Calculated properties

NbCl₅/anatase-TiO₂(101), clean surface, intact molecule, surface coverage 0.86 nm^-2 / r2SCAN+rVV10 (remark: at best metastable, as a reacted form is lower in r2SCAN+rVV10) / shortest bond length between an Cl atom of the adsorbate and an Ti atom of the surface 2.51 Å / shortest bond length between an Nb atom of the adsorbate and an O atom of the surface 1.88 Å / largest change in Nb–Cl bond distance upon adsorption 0.275 Å